First-principles data

BiSbSeTe2 (C2/m), atomically thin sheet, 1 monolayer by PBE+D3 -> IP 5.14 eV
1T-titanium(IV) selenide, atomically thin sheet, layer count 2 by LDA -> energy of cleavage 0.33 J/m^2
chalcopyrite copper aluminium ditelluride(110) slab, slab thickness = 10.8 Å by r2SCAN -> IP 5.23 eV
rock-salt YBi (Fm-3m), (110) surface, 6.6 Å film by WC -> mean density of states in a window of roughly ±0.2 eV centred on EF 0.493 states/eV per atom
MnFe2Co (P3m1) by PBEsol -> mean density of states in a window of roughly ±0.2 eV centred on EF 1.332 states/eV per atom, mean Fermi velocity ⟨vF⟩ 2.779 10⁵ m/s, modulus of rigidity (Hill average) 177.9 GPa, aggregate Young's modulus Y (VRH) 448.9 GPa, stiffness matrix element C11 552.2 GPa, stiffness matrix element C12 211.0 GPa
CdCl2 (R-3m), sheet, 4 layers by r2SCAN+D3(BJ) -> IP 8.33 eV
tantalum(III) nitride(10-11) slab (P-62m), slab thickness = 7.3 Å by SevenNet-0 (machine-learned potential) -> γ_surf 1.48 J/m^2
ZrTi2N3 (Immm) by PBE -> lattice parameter a 3.091 Å, lattice constant b 4.395 Å, unit-cell edge length c 9.282 Å, density 6.032 g/cc, average nearest-neighbour interatomic distance 2.142 Å, shortest interatomic distance 2.114 Å